Calculated properties

Task: estimate the r²SCAN+rVV10 result for the (221) HfZn2Ga surface (space group P4/mmm).
Answer: E_vac − E_F 4.2 eV

Task: estimate the PBEsol result for the (211) Ti2Si surface (space group I4/mcm).
Answer: E_vac − E_F 4.2 eV

Task: estimate the r2SCAN result for the (311) C15 MgZn2 surface.
Answer: E_vac − E_F 4.1 eV

Task: estimate the r2SCAN result for the (211) Cu8Ga surface (space group I4/mmm).
Answer: E_vac − E_F 4.5 eV

Q: What does PBEsol give for the (0001) BiTe surface (space group P-3m1)?
A: The E_vac − E_F is 4.6 eV.

Q: What does r2SCAN give for the (10-10) Hf3Zr surface (space group P63/mmc)?
A: The E_vac − E_F is 3.8 eV.

Q: What does r2SCAN give for the (100) Ta5GaSn2 surface (space group I4/mcm)?
A: The E_vac − E_F is 3.8 eV.

Task: estimate the r2SCAN result for the (31-1) Zr5N2 surface (space group C2/c).
Answer: E_vac − E_F 3.0 eV

Task: estimate the r2SCAN result for the (201) L10 MnGa surface.
Answer: E_vac − E_F 4.3 eV

Task: estimate the r2SCAN result for the (110) Sc2TiPt3 surface (space group Immm).
Answer: E_vac − E_F 3.8 eV

Task: estimate the r2SCAN result for the (20-21) YAu2Zn3 surface (space group P6/mmm).
Answer: E_vac − E_F 4.0 eV

Task: estimate the r²SCAN+rVV10 result for the (0001) Rh3Tl2S2 surface (space group R-3m).
Answer: E_vac − E_F 4.8 eV

Task: estimate the r²SCAN+rVV10 result for the (011) Pd3AgBi surface (space group P21/m).
Answer: E_vac − E_F 4.3 eV

Q: What does r2SCAN give for the (10-14) MnCo3Ge2 surface (space group P-3m1)?
A: The E_vac − E_F is 4.6 eV.

Task: estimate the r²SCAN+rVV10 result for the (211) β-Ti3Au surface.
Answer: E_vac − E_F 3.8 eV

Q: What does r2SCAN give for the (20-1) Y2CoSi2 surface (space group C2/m)?
A: The E_vac − E_F is 2.7 eV.